rVV10 run on ordered WS1.5Se0.5 (space group Pc, #7), neutral native tungsten interstitial (W(i)), 48-atom cell finished: calculated widest gap near the Fermi level = 0.439 eV, calculated gap between filled and empty levels = 0.305 eV
M06-SX run on SrCaSiO4 (space group P21/m, #11), neutral silicon monovacancy (V(Si)), 28-atom cell finished: calculated widest gap near the Fermi level = 5.043 eV, calculated gap between filled and empty levels = 5.043 eV
GGA-PBEsol run on wurtzite MgSe, iridium replacing magnesium (Ir(Mg)), 2.78% Ir finished: calculated widest gap near the Fermi level = 0.611 eV, calculated gap between filled and empty levels = 0.611 eV; vs measured: undoped MgSe (zincblende, F-43m): band gap 4.0 eV
RS-DDH run on S (space group P212121, #19), neutral lattice vacancy (V(S)) (site 2 of 4), 32-atom cell finished: calculated widest gap near the Fermi level = 3.111 eV, calculated gap between filled and empty levels = 3.111 eV; vs measured: undoped S (Fddd): band gap 2.65 eV (direct)
r²SCAN run on Sr2HfTe4 (space group Pbam, #55), neutral tellurium monovacancy (V(Te)) (5-fold site), 28-atom cell (remark: doubtful: the moment doesn't fit the electron count, so bands are partly filled on this k-mesh) finished: calculated widest gap near the Fermi level = 0.822 eV, calculated gap between filled and empty levels = 0.000 eV
HSE run on ordered Cd0.75Zn0.25Te (space group Pmc21, #26), neutral tellurium monovacancy (V(Te)) (site 4 of 4), 32-atom cell finished: calculated widest gap near the Fermi level = 1.639 eV, calculated gap between filled and empty levels = 1.639 eV
HSE run on chalcopyrite MgGeAs2, ruthenium replacing germanium (Ru(Ge)), 1 in 8 finished: calculated widest gap near the Fermi level = 1.115 eV, calculated gap between filled and empty levels = 1.115 eV
M06-SX run on Ga3P2As (space group P3m1, #156) finished: calculated widest gap near the Fermi level = 1.897 eV, calculated gap between filled and empty levels = 1.897 eV
HSE run on Ga5Al2As3Sb4 (space group Imm2) finished: calculated widest gap near the Fermi level = 0.690 eV, calculated gap between filled and empty levels = 0.690 eV
GGA-PBEsol run on K2SrSnCl6 (space group R3) finished: calculated widest gap near the Fermi level = 3.719 eV, calculated gap between filled and empty levels = 3.719 eV
r²SCANh run on Hg2ZnSTe2 (space group Cm), neutral S vacancy (next to 1 Hg and 3 Zn), 36-atom cell finished: calculated widest gap near the Fermi level = 0.575 eV, calculated gap between filled and empty levels = 0.575 eV
HSEsol run on tetragonal SrHfO3 (space group I4/mcm, #140) finished: calculated widest gap near the Fermi level = 5.527 eV, calculated gap between filled and empty levels = 5.527 eV; vs measured: SrHfO3 (cubic perovskite, Pm-3m): band gap 6.1 eV
GGA-PBEsol run on Na3MoO3F3 (space group R3, #146), neutral sodium monovacancy (V(Na)) (site 3 of 3), 30-atom cell finished: calculated widest gap near the Fermi level = 3.745 eV, calculated gap between filled and empty levels = 0.000 eV
EV93 run on YInAl4N6 (space group Cm, #8), germanium replacing aluminum (Ge(Al)) (site 1 of 2), 1 in 12 finished: calculated widest gap near the Fermi level = 2.571 eV, calculated gap between filled and empty levels = 0.000 eV
HSE run on Tl3BO3 (space group P63/m, #176), neutral thallium monovacancy (V(Tl)), 28-atom cell finished: calculated widest gap near the Fermi level = 1.768 eV, calculated gap between filled and empty levels = 0.000 eV
r²SCANh run on Ga2Al4AsSb5 (space group P3m1, #156) finished: calculated widest gap near the Fermi level = 1.084 eV, calculated gap between filled and empty levels = 1.084 eV